Computed values

The (110) surface of Ti4IrAu in P4/mmm (8.6 Å film) was studied in r²SCAN, where its avg. NN distance r_NN equals 2.668 Å, its film thickness (nucleus to nucleus) equals 6.526 Å and its shortest interatomic distance equals 2.567 Å.